Within HSE06 on r2SCAN+rVV10 geometries, polar o-ZrO2 co-doped on the cation sublattice with Si (3.12%) and Ce (3.12%) (stress-free, one quasi-random Zr30SiCeO64 cell, uniform polarization reversal through the tetragonal structure) (remark: not checked against measurements; the path passes a structure below both polar states; probably an upper bound) is found to have a ΔE_sw (switching barrier) of 4.7 meV per formula unit.
Within HSE06 on r2SCAN+rVV10 geometries, wurtzite-type GaN with beryllium substituted on 8.33% and hafnium on 8.33% of the cation sites (stress-free, one quasi-random Ga40Be4Hf4N48 cell, lowest unconstrained path found for polarization reversal in 48 formula units) (remark: not checked against measurements) is found to have a ΔE_sw (switching barrier) of 90.7 meV per formula unit.